Calculated properties

the reaction Ni(CH2CHCH2)(Cp)* → Ni(CH2CHCH2)* + (Cp)* on Ni/Si-terminated NiSi(111) precovered with 7.8 Ni per nm², 1.16 nm² cell by r²SCAN+rVV10//rev-vdW-DF2 (remark: the same calculation in rev-vdW-DF2 missed its lab check on clean surfaces' barriers; only an estimate, as no saddle converged) -> transition-state energy relative to the gas-phase reactant -4.15 eV
clean rutile GeO<sub>2</sub>(110), ordered monolayer of the alcohol C10H5F17O (R-OH → RO* + H*, R = 1H,1H,2H,2H-perfluorodecyl, H* on a surface anion), molecules packed at 2.8 per nm², 1 to a cell by r²SCAN+rVV10 on rev-vdW-DF2 geometries (remark: this kind of calculation missed its lab check; sensitive to the slab's thickness; such changes were mostly too negative) -> coating-induced vacuum level shift without band bending -0.11 eV
the reaction SiHCl3* → SiHCl2* + Cl* on Si-terminated Mo3Si(110) precovered with 14.8 F per nm², 1.35 nm² cell by rev-vdW-DF2 (remark: this method missed its lab check on clean surfaces' barriers; the layer has a lower arrangement that the search missed; the barrier may be too high, as the path starts above the reactants' lowest state; the surface itself rearranges; counts from the reactant's rearranged layer; the top may be too high, as its layer is in a higher form than the reactant's; may include a further rebuilding of the surface; a lower path may have been missed) -> transition-state energy relative to the gas-phase reactant 3.16 eV
a 6-atom Pd cluster on α-cristobalite SiO2(101) with 4.9 F per nm², lowest form found, unreacted with the surface by PBEsol (remark: the same calculation in r2SCAN+rVV10 missed its lab check; includes a change of depth between the clusters) -> dissociation energy into adsorbed 4-atom and 2-atom clusters 3.22 eV
Rh(C2H4)2Cp adsorbed on Rh(211) precovered with 7.9 NH per nm², cell cross-section 1.78 nm^2 by rev-vdW-DF2 -> total net Bader charge summed over the adsorbate atoms -0.02 e, ΔΦ (after minus before adsorption) -0.11 eV, highest harmonic vibrational frequency of the adsorbate 3153 cm⁻¹
a-InGaZnO (In:Ga:Zn = 2:1:3), Zn atom (bonded to 4 O; 2.99 Å from the defect) at an O vacancy with two H 3.6 and 3.9 Å away (charge +2; as one H on metal and a hydroxyl; the missing O was bonded to 1 In and 3 Zn; the metals nearest to the vacant site are Zn at 1.7 Å, Zn at 2.2 Å, Zn at 2.2 Å, In at 2.5 Å and Zn at 3.0 Å) by r²SCAN (remark: such values missed their lab check; a learned potential made the glass; the sign means little, as η is near 1) -> ⁶⁷Zn quadrupole coupling C_Q (eQV_zz/h) -17.9 MHz, EFG tensor asymmetry 0.90
surface reaction SiH<sub>2</sub>I<sub>2</sub>* → SiH<sub>2</sub>I* + I* on silicon-terminated tetragonal WSi<sub>2</sub>(112) precovered with 4.8 CH<sub>3</sub>/nm², cell cross-section 1.24 nm^2 by rev-vdW-DF2 (remark: not checked against measurements; the surface itself rearranges) -> reaction energy E<sub>rxn</sub>, non-interacting separate adsorbates -0.12 eV
amorphous InZnO_x (In/Zn = 1/5), Zn atom (bonded to 4 O at 1.89 to 2.06 Å), sample 4, generated by quenching, no defect introduced by r²SCAN (remark: such values missed their lab check; a learned potential made the glass) -> ⁶⁷Zn quadrupole coupling C_Q (eQV_zz/h) 31.4 MHz, EFG tensor asymmetry 0.36
Ge(100)-(2×1), with one OH and one H on each dimer, and every OH on the same side of the row, etch step (*Ge)2(*GeH)Ge(OH) + HF(g) → (*Ge)2GeF(OH) + *GeH2 (HF breaking the Ge-Ge dimer bond), at the Ge that starts bonded to O at 1.80, Ge at 2.44, Ge at 2.45 and Ge at 2.51 Å, whose 2.51 Å bond breaks, 1.28 nm² cell by HSE06-D3(BJ)//r²SCAN+rVV10 (remark: r2SCAN+rVV10 missed its lab check on barriers) -> ΔE‡ relative to the adsorbed reactants 1.83 eV, E<sub>TS</sub> (relative to separated reactants) 1.09 eV, ΔE‡_rev 1.52 eV
a-InGaZnO (In:Ga:Zn = 1:4:1), O atom (neighbours Ga at 1.87 Å (which has 5 O), Ga at 1.90 Å (4 O), Ga at 1.90 Å (3 O); 2.95 Å from the defect) at an O vacancy with one H 2.3 Å away (charge 0; as H on metal; the missing O was bonded to 1 In and 2 Ga; the metals nearest to the vacant site are Ga at 1.7 Å, Ga at 2.0 Å, In at 2.2 Å, Zn at 3.1 Å and Ga at 3.2 Å) by r²SCAN (remark: a learned potential made the glass; this form is never the stable one in HSE06) -> s-channel spin population in the atom's projector augmented-wave sphere 0.007 electrons, p contribution to the atom's net spin in its projector augmented-wave (PAW) sphere 0.042 electrons
a-InGaZnO (In:Ga:Zn = 3:1:1), O atom (bonded to 3 In and 1 Zn; 3.00 Å from the defect) at an O vacancy holding one H (charge -1; as H on metal; the missing O was bonded to 2 In and 1 Ga; nearest metals In at 2.0 Å, Ga at 2.2 Å, In at 2.3 Å, In at 3.4 Å and Ga at 3.6 Å) by r²SCAN (remark: not checked against measurements; a learned potential made the glass; metals trap two of the electrons, and in HSE06 such forms are almost never as stable as charge +1; without the cell's charged background, about 0.2 eV higher per unit of positive charge; with the core hole its sign may differ) -> O 1s binding energy shift without final-state effects, relative to the O average in the defect-free film -0.09 eV, initial-state O 1s core-level shift (CLS) from the same atom's binding energy in the pristine structure -0.04 eV
bare Pt(111) surface, surface Pt atom (bonded to 9 Pt, and to F of the adsorbate; 0.1 Å above the adsorbate-free surface's top heavy atom) beside adsorbed atomic F, at a coverage of 0.94/nm² by r²SCAN on r²SCAN+rVV10 geometries -> Bader atomic charge q(Pt) in the electronic ground state 0.31 e, net Bader charge of the core-ionized platinum atom, core-hole charge included 0.29 e
amorphous InGaO_x (In/Ga = 2/1), Ga atom (bonded to 5 O at 1.84 to 2.11 Å), sample 5, generated by quenching, no defect introduced by HSE06 on r²SCAN geometries (remark: such values missed their lab check; a learned potential made the glass) -> ⁷¹Ga C_Q 18.6 MHz
a-InGaZnO (In:Ga:Zn = 1:2:1), O atom (bonded to 1 In, 1 Ga and 2 Zn; 3.32 Å from the defect) at interstitial H (charge +1; as a hydroxyl; nearest metals In at 2.6 Å, Zn at 2.7 Å, In at 2.8 Å, Zn at 2.9 Å and In at 3.0 Å) by LAK on r²SCAN geometries (remark: such values missed their lab check; a learned potential made the glass; the sign means little, as η is near 1) -> C_Q(¹⁷O) -3.21 MHz
Si<sub>3</sub>H<sub>8</sub>(ad) → SiH<sub>3</sub>SiHSiH<sub>3</sub>(ad) + H(ad) on Co/Si-terminated CoSi(100) precovered with CO at 3.4 × 10¹⁴ cm⁻², cell cross-section 1.17 nm^2 by rev-vdW-DF2 (remark: this method missed its lab check on clean surfaces' barriers; it may split as it lands; the barrier may be too low, as DFT didn't follow the whole path) -> forward activation barrier from the adsorbed reactant 0.14 eV
Ir(CH<sub>2</sub>CHCH<sub>2</sub>)(CH<sub>2</sub>CHCH)* → Ir(CH<sub>2</sub>CHCH<sub>2</sub>)* + CH<sub>2</sub>CHCH* on Ir(100) by harmonic transition-state theory on optB88-vdW//rev-vdW-DF2 (remark: the same calculation in rev-vdW-DF2 missed its lab check on barriers) -> 200 °C forward rate constant, log10(k/s⁻¹) 9.1, 300 °C forward rate constant, log10(k/s⁻¹) 9.8, 400 °C forward rate constant, log10(k/s⁻¹) 10.3, log10(k<sub>rev</sub>/s⁻¹) at 300 °C, per site at unit coverages 8.5